{"formula": "Mg6NiO8", "sg": "Fm-3m, cubic", "case": "neutral magnesium self-interstitial (Mg_i), 30-atom cell, chemical potentials of the pure elements", "xc": "PBEsol", "defect formation energy [eV]": -3.76}
{"formula": "CuNi5Te8", "sg": "I-4m2, tetragonal", "case": "neutral interstitial nitrogen atom (N_i), 28-atom cell, chemical potentials of the pure elements", "xc": "PBEsol", "defect formation energy [eV]": 2.58}
{"formula": "Pd6B", "sg": "C2/c, monoclinic", "case": "neutral interstitial hydrogen atom (H_i), 42-atom cell, B-rich growth conditions", "xc": "PBEsol", "defect formation energy [eV]": -0.31}
{"formula": "Ti4Nb3N7", "sg": "C2/m", "case": "neutral C interstitial, 42-atom cell, from the pure elements", "xc": "PBEsol", "defect formation energy [eV]": 5.09}
{"formula": "Pt3PdSe8", "case": "neutral palladium vacancy (V_Pd) in a sheet, 48-atom cell, chemical potentials of the pure elements", "xc": "MS1", "remark": "doubtful: it includes the strain energy of another functional's geometry", "defect formation energy [eV]": 3.22}
{"formula": "ZrNbB2", "sg": "Amm2, orthorhombic", "case": "neutral niobium on the zirconium site (Nb_Zr), 28-atom cell, chemical potentials of the pure elements", "xc": "r2SCAN", "defect formation energy [eV]": -0.15}
{"formula": "TaNbCu2Al2", "sg": "Amm2, orthorhombic", "case": "neutral aluminum on the copper site (Al_Cu) (site 2 of 3), 36-atom cell, chemical potentials of the pure elements", "xc": "r2SCAN", "defect formation energy [eV]": -0.07}
{"formula": "YWN3", "sg": "Pmc21, orthorhombic", "case": "neutral nitrogen self-interstitial (N_i), 30-atom cell, chemical potentials of the pure elements", "xc": "PET-OMat-S (machine-learned potential)", "defect formation energy [eV]": 2.66}
{"formula": "Pt2BiSb", "sg": "P-6m2, hexagonal", "case": "neutral platinum vacancy (V_Pt), 32-atom cell, chemical potentials of the pure elements", "xc": "r2SCAN", "defect formation energy [eV]": 0.52}
{"formula": "La4IrSe2S", "sg": "P2/m, monoclinic", "case": "neutral sulfur on the selenium site (S_Se) (site 2 of 2), 32-atom cell, chemical potentials of the pure elements", "xc": "r2SCAN", "defect formation energy [eV]": -0.16}
{"formula": "Y8Ge5S", "sg": "I-4, tetragonal", "case": "neutral yttrium vacancy (V_Y) (3-fold site), 28-atom cell, chemical potentials of the pure elements", "xc": "r2SCAN", "defect formation energy [eV]": 1.70}
{"formula": "PbGe4O9", "sg": "C2", "case": "neutral O vacancy (site 5 of 5), 28-atom cell, from the pure elements", "xc": "MACE-MPA-0 (machine-learned potential)", "defect formation energy [eV]": 3.22}
{"formula": "HfIrAl5", "sg": "P4/mmm, tetragonal", "case": "neutral hafnium on the iridium site (Hf_Ir), 56-atom cell, chemical potentials of the pure elements", "xc": "r2SCAN+rVV10", "defect formation energy [eV]": 5.20}
{"formula": "Mg5LaY2", "sg": "I4/mmm", "case": "neutral La-on-Y antisite, 40-atom cell, from the pure elements", "xc": "SevenNet-0 (machine-learned potential)", "defect formation energy [eV]": 0.03}
{"formula": "Nb4InSiC2", "sg": "P-6m2, hexagonal", "case": "neutral silicon on the indium site (Si_In), 32-atom cell, chemical potentials of the pure elements", "xc": "PBEsol", "defect formation energy [eV]": 0.08}
{"formula": "Ag14SnGe", "sg": "Amm2, orthorhombic", "case": "neutral tin on the silver site (Sn_Ag) (site 4 of 7), 32-atom cell, chemical potentials of the pure elements", "xc": "MACE-MPA-0 (machine-learned potential)", "defect formation energy [eV]": -0.02}
{"formula": "YAl6", "sg": "P4/nbm, tetragonal", "case": "neutral interstitial oxygen atom (O_i), 28-atom cell, Al-rich growth conditions", "xc": "vdW-DF-C09", "remark": "doubtful: it includes the strain energy of another functional's geometry", "defect formation energy [eV]": -3.75}
{"formula": "In7PAs4Sb2", "sg": "R3m", "case": "neutral In-on-As antisite (site 4 of 4), 42-atom cell, from the pure elements", "xc": "PBEsol", "remark": "doubtful: it relaxed to a cell whose proportions differ from the given one's by over 8%", "defect formation energy [eV]": 1.98}
{"formula": "MgIn2GeO6", "sg": "R3, rhombohedral", "case": "neutral oxygen vacancy (V_O) (site 1 of 2), 40-atom cell, chemical potentials of the pure elements", "xc": "HSE06", "remark": "doubtful: it includes the strain energy of another functional's geometry", "defect formation energy [eV]": 4.55}
{"formula": "Ca2Cu3Zn", "sg": "Fmmm, orthorhombic", "case": "neutral zinc vacancy (V_Zn), 36-atom cell, chemical potentials of the pure elements", "xc": "r2SCAN+rVV10", "remark": "doubtful: it includes the strain energy of another functional's geometry", "defect formation energy [eV]": 0.96}
{"formula": "Mn2TiCrTe6", "sg": "R3, rhombohedral", "case": "neutral manganese vacancy (V_Mn) (next to 1 Cr and 6 Te), 30-atom cell, chemical potentials of the pure elements", "xc": "r2SCAN", "defect formation energy [eV]": 1.44}
{"formula": "Na2SnBr4", "sg": "Cmmm, orthorhombic", "case": "neutral tin self-interstitial (Sn_i), 28-atom cell, chemical potentials of the pure elements", "xc": "optB86b-vdW", "remark": "doubtful: it includes the strain energy of another functional's geometry", "defect formation energy [eV]": 1.90}
{"formula": "La2AsTe", "sg": "R-3m", "case": "neutral H interstitial, 28-atom cell, from the pure elements", "xc": "r2SCAN+D3(BJ)-ATM", "defect formation energy [eV]": -0.14}
{"formula": "Mg2TaPd9", "sg": "P4/mmm", "case": "neutral Pd vacancy (site 2 of 4), 24-atom cell, from the pure elements", "xc": "PBEsol", "defect formation energy [eV]": 1.43}